ordered Hg$_{0.5}$Cd$_{0.5}$O [R$\bar{3}$m], Er replacing Hg ($\mathrm{Er_{Hg}}$), chemical potentials set by the host's decomposition products by r2SCAN with HSE06 band edges → formation energy for E$_F$ in the middle of the band gap 4.08 eV